Calculated properties

At the r2SCAN meta-GGA level, AgLu₂Zr₂ in I4/mmm, tetragonal (in the unit cell of Sc₂Zr₂Ag) shows a lowest optical phonon at the zone centre (negative if imaginary) of 62.85 cm⁻¹. At the rev-vdW-DF2 level, 3R-Se₂Ta (strained +4.5% in shear between [11̄00] and [112̄0]) shows a lowest optical phonon at the zone centre (negative if imaginary) of 133.8 cm⁻¹.